Formula & System & Method & Remark & Minimum nonbonded N(ads)···Ti(surf) distance [Å] & Maximum adsorption-induced N–N bond length change [Å] \\
\hline
N2 adsorbed on TiN(111) terminated by a complete O layer on the sites of the next N layer & molecularly adsorbed at 1.08 per nm² & r²SCAN+rVV10 & an idealized termination & 3.81 & 0.001 \\